Crystal  Symmetry  Case  Theory  V/N [Å³/atom]
Mo7Al  Fm-3m  -  EAM (force field)  17.4
ZrFeCo  Imma  -  SevenNet-l3i5 (machine-learned potential)  14.2
Cu2InGa4  C2/m  -  PET-MAD-S 1.6 (machine-learned potential)  17.1
Zn3S2Se  No. 186  at 2 GPa  MACE-MPA-0 (machine-learned potential)  20.8